Computed values

one Ag adatom on strained Au(111) (εxx = εyy = +1.5%); r2SCAN+rVV10; shortest distance to an Au atom at the transition state of the lowest-barrier hop: 2.65 angstrom; height h at the TS of the most favorable hop, above the top atom of the clean surface: 2.00 angstrom; Bader charge at the saddle point for the most favorable hop: 0.25 e; magnitude of the Hirshfeld atomic spin population N↑ − N↓ of the adatom at the easiest hop's saddle point: 0.00 Bohr magnetons